Simulation summary

compound & space group & case & theory & calculated energy band gap [eV] \\
\hline
Sn$_2$CGe & R3m & (11$\bar{2}$0) surface, 7.8 Å film & GGA-PBEsol & 0.15 \\
In2GaAlN4 & Pm & - & GGA-PBEsol & 0.89 \\
AgAlCl4 & C2/m & sheet, 1 layer & HSE06@PBE & 4.78 \\
BiSbI$_5$Br & - & 2D sheet & GGA-PBEsol & 2.30 \\
Al6C3SeS2 & P31m & (10-10) surface, 10.4 Å film & HSEsol & 2.31 \\
MgHg$_2$S$_2$Se & P3m1 & (11$\bar{2}$0) surface, 6.4 Å film & PBE+D4 & 1.32 \\
LiScS$_2$ & P$\bar{6}$m2 & (11$\bar{2}$0) surface, 17.4 Å film & HSE03 & 2.02 \\
Al$_2$PAs & R3m & (11$\bar{2}$0) surface, 9.9 Å film & GGA-PBEsol & 0.77 \\